{"compound": "Ti diffusion along the Σ13 (31-40)[0001] symmetric tilt grain boundary in hcp Ru", "method": "PBEsol", "remark": "the same calculation in r2SCAN missed its lab check", "migration energy of the substitutional titanium–ruthenium vacancy complex along [0001] [eV]": 1.80, "migration energy of the substitutional titanium–ruthenium vacancy complex along [5-720] [eV]": 1.88, "energy barrier for Ti interstitial or interstitialcy migration along [0001] [eV]": 1.16}